## the reaction Rh(C2H4)2Cp(g) + 5 HCOOH(g) → Rh(s) + 2 C2H4(g) + 10 CO(g) + 15/2 H2(g)
optB88-vdW//rev-vdW-DF2 results
remark: this method missed its lab check, putting depositions too far uphill
E_elec(products) − E_elec(reactants): 11.06 eV
reaction free energy ΔG(T = 200 °C, p_i = 1 bar for each gas): -0.10 eV
reaction free energy ΔG(T = 300 °C, p_i = 1 bar for each gas): -1.99 eV
reaction free energy ΔG(T = 400 °C, p_i = 1 bar for each gas): -3.89 eV

## TiTaN2 (I41/amd), Ge on Ta's site, an ordered alloy
r2SCAN meta-GGA results
Bader charge on Ge: 1.85 e
μ(Ge): 0 μ_B
relaxation volume: -0.2 Å3
nearest Ge–N separation: 2.03 Å

## 2nd intermediate of H3O⁺-mediated acid hydrolysis of the Si–N bond of SiF3–NHSiF3 (cluster model, silicon nitride) in aqueous solution, 3 further explicit waters, etchant at 1 mol/L, associative path; at this point: adduct
B3LYP-D4/C-PCM results
Si(central)–N(leaving) bond length: 1.733 Å
length of the new Si-O bond: 1.684 Å
bond angle between the newly attached and departing groups: 123 deg

## O_i near the amorphous SiO2/amorphous InGaZnO4 interface, model 2, amorphous SiO2 layer, 1.9 Å away from interface 2, bonded to 1 oxygen when the charge is +1, and to 1 indium and 1 silicon when it is -2
HSE06 hybrid DFT results
remark: one site in one model; the defect moves or rebonds away from this site; this method missed its lab check
a_iso (17O, atom with the most spin, q = -1): -53.6 MHz

## wurtzite-phase Al0.86Sc0.14N (0001) layer between two grounded Ta-terminated TaN (111) contacts, thickness: 8 cation planes, alloy ordering: zigzag chains of the minority cation, electrodes: B1 TaN strained to the film, model: abrupt, single-domain, interface: the one P points to
r2SCAN+rVV10 results
remark: not checked against measurements; an electrode reconstructed
areal density of contacts between aluminum in the film and nitrogen in the electrode: 1.6 per nm²
shortest Al(film)–N(electrode) distance: 1.89 Å
mean interfacial bond length between film Al and electrode N: 1.89 Å
areal density of contacts between nitrogen in the film and tantalum in the electrode: 1.6 per nm²
shortest N(film)–Ta(electrode) distance: 2.47 Å
mean interfacial bond length between film N and electrode Ta: 2.47 Å

## P63mc phase of ZnO incorporating 1.2×10²¹ Bi atoms per cm³ in place of 2.78% of its Zn atoms, without spin-orbit coupling, periodic arrangement of neutral dopant atoms, undoped bulk r2SCAN cell dimensions
LAK on r2SCAN geometries results
remark: not checked against measurements
energy of the lowest split conduction-band-edge level in the doped crystal relative to the undoped edge: -1.757 eV
spectral weight of the lowest level of the split conduction band edge: 20 %
energy of the second-lowest split conduction-band-edge level in the doped crystal relative to the undoped edge: 0.348 eV
unfolding weight of the second CBM sublevel in order of increasing energy: 76 %

## MgO (magnesium oxide), Mg vacancy defect, total magnetic moment 2 μB for q = 0 and 1 μB for q = -1
HISS results
remark: such values missed their lab check
Franck–Condon energy E_FC in final charge state 0, from the ground-state geometry of initial charge state -1: 1.39 eV
Huang-Rhys parameter for charge state 0, from the relaxed geometry of charge state -1: 22
effective harmonic phonon energy of the q = 0 potential energy curve in the 0/-1 configuration coordinate diagram: 56 meV
Franck–Condon energy E_FC in final charge state -1, from the ground-state geometry of initial charge state 0: 1.66 eV
Huang-Rhys parameter for charge state -1, from the relaxed geometry of charge state 0: 24
effective harmonic phonon energy of the q = -1 potential energy curve in the 0/-1 configuration coordinate diagram: 64 meV

## ferroelectric LiTaO3 (R3c), Bi on Ta's site
HSE06 hybrid DFT results
remark: a further charge may be stable
max. stable charge state q: 0.00 e
minimum stable charge q_min: -2 e

## AlH(CH3) on γ-TiAl(110), Al-terminated, precovered with Cl (8.8 nm⁻²), slab cell with a surface area of 1.37 nm²
rev-vdW-DF2 results
remark: the surface itself rearranges; the layer rearranges into a lower form than its reference; the layer has a lower arrangement that the search missed; the search may have missed a lower arrangement of the layer; may include a further rebuilding of the surface; the layer is metastable
shortest H-Al distance (adsorbate H, surface Al): 1.77 Å
Al–C bond distance in the adsorbate: 1.93 Å
C–H bond distance in the adsorbate: 1.10 Å
Al–H bond distance in the adsorbate: 1.64 Å

## CH3CHCHNCH3 adsorbed on the Al/Cu-terminated (101) surface of θ-CuAl2
r2SCAN+rVV10//rev-vdW-DF2 results
remark: the same calculation in rev-vdW-DF2 missed its lab check
formation energy E_f with respect to gaseous CH4, NH3 and H2: 3.49 eV

## Ge(111) with a monolayer of H (one on each outermost Ge atom), etch step (*Ge)GeHCl2 + HF(g) + H2O(g) → *GeH + GeHCl2F(g) + H2O(g) (HF breaking the last Ge-Ge back bond, with H2O as the proton's relay), A_cell = 1.25 nm²
r2SCAN+rVV10 results
change in outward dipole moment per cell after the reaction step and removal of any gaseous product, relative to the surface before the step: 0.30 e Å

## clean Pt(111) surface, W atom (in F5W; bonded to 5 F, and to Pt of the surface) of the adsorbed product of the step WF6 → WF5* + F*, adsorbate coverage of 0.94 per nm²
r2SCAN on r2SCAN+rVV10 geometries results
remark: the program warned about the relaxation's electronic state; the product may have lower forms
ground-state Bader charge of W: 3.10 e
W Bader charge (core-hole state, incl. hole charge): 2.71 e
Bader electron gain ΔN of the adsorbate in response to core ionization (overestimates the transferred charge): 1.14

## α-cristobalite SiO2(101) with a single-silanol density of 4.9 nm⁻², band of the antisymmetric C-H stretch of CH2 bonded to C and O (one mode per cell) at the reacting site after the step O-H* + SiMe3(OEt) → O-SiMe2(OEt)* + CH4, 1.6 nm² per periodic cell
r2SCAN+rVV10 results
remark: such values missed their lab check in r2SCAN+rVV10; the product may have lower forms
harmonic vibrational frequency: 3039 cm^-1
Morse-estimated fundamental ν_01: 2906 cm^-1
harmonic wavenumber ν̃ of the deuterated analogue (D instead of H): 2258 cm^-1

## reaction CH3OH* → CH3* + OH* on Ru(0001) precovered with 1.3 hfac per nm², 1.59 nm² cell, hfac: hexafluoroacetylacetonate
RPBE//rev-vdW-DF2 results
remark: the barrier may be too high, as the path starts above the reactants' lowest state; the clean surface's cell may differ in width
change in apparent activation energy relative to the clean surface, both measured from the gas phase: 0.01 eV

## adsorbate-free CaO(100), reaction CaCl2(py)2* + 2 H* (on O) → Ca vacancy holding 2 H + CaCl2(py)2(g) (py = pyridine) at a top Ca atom (originally bonded to 5 O), 1.37 nm² slab cell
r2SCAN+rVV10 results
remark: not checked against measurements; a state may be metastable; crowded by its periodic images
desorption energy (E_des) of the etch product: 3.17 eV

## alpha-GeTe, Au interstitial, μ_Au = 0 eV referenced to elemental Au
r2SCAN+rVV10 with HSE06 band edges results
remark: a lower state may be missing; not checked against measurements
charge-state -1 formation energy (E_F at the VB maximum): 2.03 eV

## single nickel adatom at a close-packed step of V(110)
transition-state theory on RPBE with PBEsol's prefactor results
remark: the same calculation in r2SCAN+rVV10 missed its lab check on barriers; the adatom is metastable, as it's lower once it enters or rearranges the surface
k_hop,down per path (T = 25 °C): 4.2e-07 s⁻¹
k_hop,down per path (T = 100 °C): 0.0025 s⁻¹
k_hop,down per path (T = 250 °C): 49 s⁻¹
k_hop,down per path (T = 400 °C): 12000 s⁻¹

## 4H-SiC:Mg (P63mc, [Mg] = 3.0×10²¹ cm⁻³, 6.25% of C sites), periodic array of neutral dopants, site beside 4 Si (quasi-cubic), at the undoped r2SCAN lattice, site symmetry 1, no spin-orbit coupling
LAK on r2SCAN geometries results
remark: not checked against measurements; the structure may be peculiar to so small a cell; another form is close in energy, and other methods may prefer it; the conduction band edge is ill-defined
doping-induced shift of the fourth-lowest level in the CB-edge splitting: 0.120 eV
spectral weight of the fourth-lowest split conduction-band-edge level: 14 %
shift on doping of the fifth-lowest level into which the conduction band edge splits: 0.285 eV
spectral weight of the fifth-lowest level into which the conduction band edge splits: 13 %
shift on doping of the sixth-lowest level into which the conduction band edge splits: 0.503 eV
spectral weight of the sixth-lowest level into which the conduction band edge splits: 9.0 %

## amorphous In-Zn oxide (In:Zn = 2:1), O atom (of a hydroxyl; neighbours Zn at 2.13 Å (which has 5 O), In at 2.17 Å (6 O), In at 2.27 Å (6 O); H at 0.978 Å; 0.98 Å from the defect) at interstitial H (charge +1; as a hydroxyl; nearest metals Zn at 2.4 Å, In at 2.5 Å, Zn at 2.5 Å, In at 2.9 Å and Zn at 3.1 Å), 1 eV broadening, energy scale calibrated to ZnO's measured peak
r2SCAN with half a core hole results
remark: such values missed their lab check; a learned potential made the glass
O K-edge absorption onset at a cross section of 0.25 Mb: 533.50 eV
centroid energy of the O K-edge absorption spectrum between 528 and 548 eV: 540.00 eV
energy of the 1st of 2 peaks in the oxygen K-edge X-ray absorption spectrum: 536.9 eV
O K-edge NEXAFS peak energy (2nd peak out of 2): 540.2 eV

## gallium and vanadium co-doped o-HfO2 (Pbcn), dopant contents 9.38% Ga and 9.38% V of cation sites, zero external stress, random alloy modelled by one Hf26Ga3V3O64 SQS
r2SCAN+rVV10 results
effective coordination number of O: 2.7
average bond length of O: 2.024 Å

## an intermediate of the gas-phase ligand exchange TaH2F3 + BH3 → TaH3F2 + BH2F, singlet, with both the old and the new bonds
ωB97M-V//ωB97X-D3(BJ) results
remark: not checked against measurements
H − H(separated reactants) at 298 K: -74.1 kJ/mol

## amorphous Ga2O3, O atom (bonded to 3 Ga at 1.89 to 1.94 Å), defect-free, quenched sample 6
r2SCAN meta-GGA results
remark: such values missed their lab check; a learned potential made the glass
¹⁷O C_Q: 5.84 MHz
η_Q: 0.62

## InAlP2 (indium aluminum phosphide) (P-4m2, no. 115), substitutional Ti impurity at the Al site
HSE06 hybrid DFT results
remark: this method missed its lab check on levels
E_ZPL (electron capture, initial charge +1): 1.61 eV
Franck-Condon shift d_FC for capture of an electron by a center of charge +1: 0.20 eV
avg. phonon energy (e⁻ capture at q = +1): 41 meV
HR factor S, lower limit (e⁻ capture, charge state +1): 5.0
classical ΔE_b for nonradiative electron capture at charge +1: 2.41 eV
luminescence peak if a centre of charge +1 captures an electron radiatively: 1.40 eV

## monoclinic HfO2 (P21/c, no. 14), pair made of a Li interstitial and a substitutional Si impurity at the Hf site, charge -1, atom: Li with 5 O at 1.95 to 2.23 Å, 1 Si at 2.21 Å and 4 Hf at 2.65 to 2.81 Å, part of the defect
r2SCAN ΔSCF results
remark: such values missed their lab check, which had only other elements
ΔE_B(Li 1s) relative to Li_Hf (q = -3): -0.71 eV
initial-state component of the Li 1s XPS chemical shift, referenced to lithium substituting for hafnium in the -3 charge state: 0.28 eV
final-state screening term in ΔE_B(Li 1s) relative to Li_Hf(q = -3): -0.99 eV